DFT results

crystal, symmetry, case, experiment, method, result
GeSi₅, #119, under an applied pressure of 4 GPa, -, TPSS, calculated minimum direct energy gap 0.591 eV
WN, #194, -, "WN (phase not stated): formation enthalpy -24 kJ/mol, or -0.124 eV/atom", DFT (PBE), formation energy -0.2 eV per atom